Computed values

We ran HSE06 with spin–orbit coupling on CaSn5Te6 (C2/m) and found that its σ/τ (no doping, third principal direction, T = 300 K) is 1.7e-05 ×10¹⁸ per Ω m s, its σ/τ (no doping, third principal direction, T = 600 K) is 0.014 ×10¹⁸ per Ω m s and its σ/τ (no doping, third principal direction, T = 900 K) is 0.23 ×10¹⁸ per Ω m s.